First-principles data

rhombohedral LaN$_{5}$Y$_{4}$ (R$\bar{3}$m, #166)
functional: DFT-PBE
formation energy: -1.59 eV per atom

trigonal C$_{2}$SiV (P3m1, #156)
functional: DFT-PBE
formation energy: 0.06 eV per atom

tetragonal ordered Cd$_{0.2}$Zn$_{0.8}$Te (I$\bar{4}$m2, #119)
functional: DFT-PBE
formation energy: -0.45 eV per atom

tetragonal Co$_{6}$TaW (P4/mmm, #123)
functional: DFT-PBEsol
formation energy: -0.19 eV per atom

monoclinic ordered WGe$_{0.5}$Si$_{1.5}$ (C2/m, #12)
functional: SevenNet-0 (machine-learned potential)
formation energy: -0.30 eV per atom

Cs2Cd2Cl3I3 (P-4m2)
functional: PET-OMAD-S (machine-learned potential)
formation energy: -1.26 eV per atom

orthorhombic MoNbSi$_{6}$W (Imm2, #44)
functional: DFT-PBEsol
remark: doubtful: it includes the strain energy of another functional's geometry
formation energy: -0.54 eV per atom

defect chalcopyrite cadmium gallium selenide
functional: PBE+D3
remark: doubtful: it includes the strain energy of another functional's geometry
formation energy: -0.65 eV per atom